Computed values

Calculations on neutral antisite Mg on the Cd sublattice (site 1 of 5) in Mg₂Cd₅STe₆ (Cm) (28-atom supercell) with r²SCAN+D4 yield a theoretical widest gap near the Fermi level of 1.500 eV and a theoretical gap between filled and empty levels of 1.500 eV.
Calculations on GeBi₂Te₄ (R3̄m) with PBE0+SOC yield a theoretical widest gap near the Fermi level of 0.658 eV and a theoretical gap between filled and empty levels of 0.658 eV. As measured, it has a band gap of 0.23 eV.